Simulation summary

With r²SCAN, we obtain for ZnRh4Hf3 in R-3m, #166 a reflection dip wavelength λ_dip of 530 nm and a dip reflectance of 36 %.
Calculations on CrSnP2O8 in P2_1/m, #11 with r²SCAN+U yield a mean Cr Bader volume of 10.8 Å³, a mean Sn Bader volume of 10.3 Å³, a mean P Bader volume of 2.8 Å³ and a mean O Bader volume of 15.2 Å³.
Calculations on ScMg8Pt6 in R-3 with r²SCAN yield a mean Bader effective charge QB of Sc of 1.63 e, a mean Bader effective charge QB of Mg of 1.56 e and a mean Bader effective charge QB of Pt of -2.35 e.
With r²SCAN, we obtain for CuIr9Nb2 in P4/mmm, #123 a Drude plasma energy ħΩ_p of 4.86 eV, a root mean square (RMS) electron velocity on the Fermi surface of 4.31 ×10⁵ m/s, a bulk resistivity × electron mean free path of 9.98 ×10⁻¹⁶ Ω m², a minimum plasma energy ħω_p of 3.67 eV, a maximum plasma energy ħω_p of 5.36 eV and a ρλ along the most favorable axis of 8.05 ×10⁻¹⁶ Ω m².
Calculations on SbOF in Pnma, #62 with r²SCAN+rVV10 yield a band gap pressure coefficient of -16.7 meV/GPa, a calculated band gap volume deformation potential of 0.48 eV, a calculated hydrostatic deformation potential of the lowest direct gap (dE/d ln V) of 0.48 eV and a hydrostatic bulk modulus of 28.9 GPa.
Calculations on PtBa3 in Cmcm, #63 with r²SCAN+rVV10 yield a ħω_p (intraband, unscreened) of 1.79 eV, a position of the lowest plasmon resonance of 7.33 eV, a LSPR quality factor −ε′/ε″ (λ = 633 nm) of 0.49, a fraction of incident sunlight absorbed by an opaque specimen of 47 %, a visible light transmission (VLT) through a 10 nm film of 49 % and a hyperbolic spectral bandwidth Δ(ħω) of 0.00 eV.
Calculations on Sr3Mg7In4 in C2/m with r²SCAN yield a volume per atom of 28 Å³/atom.
Calculations on Ti2AlCa3Si3O14F in P-1, #2 with r²SCAN shifted to the HSE06 gap yield a long-wavelength refractive index of 1.85, an ion-clamped dielectric constant of 3.41, a real part of the complex refractive index at 589 nm of 1.88, a birefringence in the long-wavelength limit of 0.108, a birefringence Δn at 589 nm of 0.126 and an Abbe number (νd) of 32.